DFT results

Compound & Space group & Case & Method & Remark & Result \\
\hline
Co₄AgTi & F-43m & - & MACE-MPA-0 (machine-learned potential) & - & atomic volume 12.7 Å^3/atom \\
CrCuSe₂ & R3m & at 10 GPa & r2SCAN & - & lowest Γ-point phonon frequency excluding acoustic modes (imaginary reported as negative) 90.99 cm⁻¹ \\
CuInSiSe4 & I-4 & - & MACE-MPA-0 (machine-learned potential) & - & c44 24.69 GPa; Poisson's ratio ν_H in the Hill approximation 0.288; longitudinal wave speed c_L in a polycrystal 3.353 km s⁻¹; transverse acoustic velocity v_T in polycrystalline form 1.831 km s⁻¹; θ_D from the mean sound velocity 205.1 K \\
CsRbNaP & P63mc & - & SevenNet-l3i5 (machine-learned potential) & - & atomic volume 37.0 Å^3/atom \\
GaYMgGe₂ & P3m1 & - & PBEsol & - & computed band-gap energy 0.00 eV \\
MgCdSe2 & Pmc21 & - & HSE06 & - & computed band-gap energy 2.55 eV \\
Ga₃P₂Sb & I-4m2 & +1.6% biaxial strain in the (001) plane & PET-OMat-S (machine-learned potential) & - & lattice thermal conductivity (κ_xx + κ_yy + κ_zz)/3 at room temperature 19.30 W/(m K); in-plane (⊥ c) lattice thermal conductivity at room temperature 22.53 W/(m K); lattice thermal conductivity (κ_xx + κ_yy + κ_zz)/3 at room temperature with one isotope per element 19.88 W/(m K) \\
MgBa₂O₃ & P-3m1 & - & SG4 & - & hole effective mass (harmonic mean over directions) 1.017 m0 \\
AlScBi₂O₆ & R-3 & - & PET-OMat-S (machine-learned potential) & - & atomic volume 12.5 Å^3/atom \\
Ga₅In₂N₇ & I-4m2 & - & HSE06 & - & computed smallest direct gap 1.871 eV \\
AgZnCsSe₂ & Cmme & - & LDA & - & atomic volume 27.0 Å^3/atom \\
AlAuS₂ & P6₃/mmc & - & r2SCAN+D4 & - & total (electronic + ionic) dielectric constant 9.7 \\
Zn₄CaO₅ & C2/m & - & rigid-ion Morse (force field) & without LO-TO splitting & maximum zone-center phonon frequency (no LO-TO splitting) 686 cm⁻¹ \\
GeSi₈C & R3m & - & LDA & - & DOS near E_F (about ±0.2 eV) 0.066 states/eV per atom \\
MoTaNb₂ & Cmm2 & - & rev-vdW-DF2 & - & DOS near E_F (about ±0.2 eV) 1.033 states/eV per atom; average v_F 4.911 10⁵ m/s \\
Cd₃Se₂S & Cmc2₁ & - & r2SCAN & - & atomic volume 27.7 Å^3/atom \\
ordered Mg₀.₅Zn₀.₅KF₃ & Fm-3m & on the lattice of MgZnTl2F6 & PET-MAD-S 1.6 (machine-learned potential) & without LO-TO splitting & maximum zone-center phonon frequency (no LO-TO splitting) 477 cm⁻¹ \\
ordered TaGe₀.₅Si₁.₅ & P4/nmm & on the lattice of W2GeSi3 & r2SCAN & - & DOS near E_F (about ±0.4 eV) 0.254 states/eV per atom \\
TaRh5 & Cmmm & - & HSE06 & - & heat of formation -0.53 eV atom⁻¹ \\
CdMg3S2Te2 & Pm & - & PBEsol & without LO-TO splitting & maximum zone-center phonon frequency (no LO-TO splitting) 345 cm⁻¹ \\
RuCa₂ & Fm-3m & - & PET-OMAD-S (machine-learned potential) & - & isotropic shear modulus μ (Hill approximation) 8.60 GPa; isotropic Young's modulus in the Voigt–Reuss–Hill (VRH) scheme 24.29 GPa; c11 76.84 GPa; c12 30.21 GPa; c44 3.74 GPa; Poisson's ratio ν_H in the Hill approximation 0.411 \\
Mn2FeAl3 & P4/mmm & - & SevenNet-0 (machine-learned potential) & - & isotropic shear modulus μ (Hill approximation) 63.61 GPa; isotropic Young's modulus in the Voigt–Reuss–Hill (VRH) scheme 167.2 GPa; c11 185.8 GPa; c12 125.0 GPa; c13 132.0 GPa; c33 199.5 GPa \\
Zn₂SnRb₂Te₄ & C2/m & - & PBEsol & - & hole effective mass (harmonic mean over directions) 0.554 m0; isotropic shear modulus μ (Hill approximation) 13.32 GPa; isotropic Young's modulus in the Voigt–Reuss–Hill (VRH) scheme 33.53 GPa; Poisson's ratio ν_H in the Hill approximation 0.258; longitudinal wave speed c_L in a polycrystal 2.806 km s⁻¹ \\
Pt₂P₃N & P2₁ & -1.5% uniaxial strain along [010] & PBE0 & - & computed smallest direct gap 2.011 eV \\